DFT results

r2SCAN on HSE06 geometries run on diamond cubic elemental silicon, (Te_{Si} + V_{Si}) complex, charge +1, spin 1/2, about Cs symmetry, nucleus: Si with 4 Si at 2.34 to 2.38 Å, 5.94 Å from the atom with the most spin, mean of 2 alike (remark: the isotropic part lacks core polarization) finished: ²⁹Si isotropic hyperfine coupling constant = -17.2 MHz, ²⁹Si anisotropic hyperfine parameter b (with A∥ = a + 2b) = -3.20 MHz